Compound; System; Theory; Remark; Result
pristine TiN(100); "reaction C5H9O2* + H2 → tBuCOOH + H* at a full inhibitor layer of pivalic acid (bound by tBuCOOH → C5H9O2* + ½ H2; 3.9 per nm²), 1.78 nm² cell"; optB88-vdW//r²SCAN+rVV10; "r2SCAN+rVV10 missed its lab check on layers' densities and losses; a higher saddle may lie on the way; the reference surface relaxed to a lower form"; "activation barrier (from the adsorbed state) 1.94 eV; transition-state energy (relative to the separated reactants) 1.74 eV"
α-cristobalite SiO2(101) with 4.9 Cl per nm²; reaction Cl* + Hf(MeCp)2Me(OMe) → OMe* + Hf(MeCp)2MeCl (Hf(MeCp)2Me(OMe) = methoxo(methyl)bis(methylcyclopentadienyl)hafnium), 1.63 nm² cell; rev-vdW-DF2//r²SCAN+rVV10; "r2SCAN+rVV10 missed its lab check on barriers; a higher saddle may lie on the way; an unconfirmed saddle"; "activation barrier (from the adsorbed state) 0.91 eV; transition-state energy (relative to the separated reactants) 0.34 eV"
amorphous Al₂O₃ surface with an OH density of 7.2 nm⁻²; reaction O-H* + Ru(acac)2(CO)2 → O-Ru(acac)(CO)2* + Hacac (Ru(acac)2(CO)2 = bis(acetylacetonato)dicarbonylruthenium), 2.22 nm² cell; rev-vdW-DF2//r²SCAN+rVV10; "r2SCAN+rVV10 missed its lab check on barriers; one patch of a glass that a learned potential made; the slab has a lower form"; "activation barrier (from the adsorbed state) 1.72 eV; transition-state energy (relative to the separated reactants) 0.41 eV"
amorphous WO3 with 4.1 OH per nm² (a model of tungsten's native oxide), carrying the product of O-H* + Ru(cymene)(chd) → O-Ru(chd)(cymene·H)*; reaction Ru(chd)(cymene·H)* + H2 → Ru(cymene·H)(H2)* + chd, 1.46 nm² cell; rev-vdW-DF2//r²SCAN+rVV10; "not checked against measurements; a higher saddle may lie on the way; a lower path may exist; an unconfirmed saddle; one patch of a glass that a learned potential made"; "activation barrier (from the adsorbed state) 1.21 eV; transition-state energy (relative to the separated reactants) 1.14 eV"
amorphous Si₃N₄ with F and NH surface densities of 4.3 and 4.3 nm⁻², respectively; "reaction Ru(EtCp)2 → Ru(EtCp)* + EtCp* (opening one of the surface's Si-N bonds; Ru(EtCp)2 = bis(ethylcyclopentadienyl)ruthenium), 1.16 nm² cell"; optB88-vdW//r²SCAN+rVV10; "r2SCAN+rVV10 missed its lab check on barriers; crowded by its periodic images; its edge-sharing tetrahedra may be unusually reactive; one patch of a glass that a learned potential made; the slab has a lower form"; activation barrier (from the adsorbed state) 2.78 eV
disordered RuO2 layer on Ru(0001), with 3.8 OH per nm² (a model of ruthenium's native oxide); "reaction hexyne → C6H10* (in which its C bonds to the surface's O; hexyne = 3-hexyne), 1.57 nm² cell"; optB88-vdW//r²SCAN+rVV10; "r2SCAN+rVV10 missed its lab check on barriers; its electronic state is in doubt; one patch of a glass that a learned potential made"; "activation barrier (from the adsorbed state) 0.86 eV; transition-state energy (relative to the separated reactants) -0.37 eV"
dimerized Si(100)-(2×1) slab bearing one NH₂ per dimer along one side of the row and one H per dimer along the other; reaction N-H* + HfCl4 → N-HfCl3* + HCl, 1.18 nm² cell; rev-vdW-DF2//r²SCAN+rVV10; r2SCAN+rVV10 missed its lab check on barriers; "activation barrier (from the adsorbed state) 0.98 eV; transition-state energy (relative to the separated reactants) -0.62 eV"
amorphous Ta2O5 with 4.7 OH per nm², carrying the product of O-H* + Ru(cymene)(chd) → O-Ru(cymene)(chd·H)*; reaction Ru(cymene)(chd·H)* + H2 → Ru(chd·H)(H2)* + cymene (with the co-reactant's H-H bond parted), 1.27 nm² cell; HSE06-D3(BJ)//r²SCAN+rVV10; "not checked against measurements; a lower path may exist; an approximate top, which may be no true saddle; an unconfirmed saddle; one patch of a glass that a learned potential made; the slab has a lower form"; "activation barrier (from the adsorbed state) 1.18 eV; transition-state energy (relative to the separated reactants) 1.03 eV"
a-HfO₂ with 6.7 OH groups per nm² after chemisorption of Ru(PhEt)(Et-chd) at a surface O-H site to form O-Ru(PhEt)(Et-chd·H)*; reaction Ru(PhEt)(Et-chd·H)* + H2 → RuH(PhEt)(Et-chd·H)* + H* (with that H on an atom that held the fragment), 1.19 nm² cell; HSE06-D3(BJ)//r²SCAN+rVV10; "not checked against measurements; a lower path may exist; one patch of a glass that a learned potential made; the precursor's own reaction is doubtful"; "activation barrier (from the adsorbed state) 1.15 eV; transition-state energy (relative to the separated reactants) 0.97 eV"
bare Ru(0001); "reaction [C4H6O2]H* + RuO4 → [C4H6O2]ORuO2(OH)* at a full inhibitor layer of butanoic acid (bound by nPrCOOH → C4H7O2* + ½ H2; 6.3 per nm²), 1.57 nm² cell"; optB88-vdW//r²SCAN+rVV10; "not checked against measurements; an unconfirmed saddle; the adsorbed precursor is ionized, so this holds only at about one per cell"; activation barrier (from the adsorbed state) 1.40 eV
bare TaN(100) (cubic, distorted); reaction MoCl5 → MoCl4* + Cl*, 1.54 nm² cell; r²SCAN+rVV10; "this method missed its lab check on barriers; from a constrained structure, not a true saddle; includes a rearrangement of the surface; the ideal slab's distortion is peculiar to this cell"; activation barrier (from the adsorbed state) 0.86 eV
bare Pt(111) surface; "reaction C2H3O2* + H2 → AcOH + H* at a full inhibitor layer of acetic acid (bound by AcOH → C2H3O2* + ½ H2; 7.2 per nm²), 1.67 nm² cell"; optB88-vdW//r²SCAN+rVV10; "r2SCAN+rVV10 missed its lab check on layers' densities and losses; a bond of the adsorbed molecule is much longer than in the gas"; activation barrier (from the adsorbed state) 0.18 eV